Within HSE06, Zr₃Ta₂Al [#65] is found to have a density of states within about 0.4 eV of the Fermi level of 0.770 states/eV per atom and a highest zone-centre vibration of the computed cell of 310.0 cm⁻¹. Ti₂WNi [#71] was studied in LDA, where its density of states within about 0.4 eV of the Fermi level equals 0.721 states/eV per atom. Y₆Co₄NiPd [#139] was studied in HISS, where its density of states within about 0.4 eV of the Fermi level equals 0.444 states/eV per atom, its spin polarisation near the Fermi level equals 16.40 %, its largest spin moment on one atom equals 1.617 μB and its energy of mixing from Y3Co2Ni and Y3Co2Pd in the P4/mmm structure equals 6.383 meV/atom. Within r2SCAN, BaNbB4 [Cmmm] is found to have a density of states within about 0.4 eV of the Fermi level of 0.263 states/eV per atom and a highest zone-centre vibration of the computed cell of 741.3 cm⁻¹.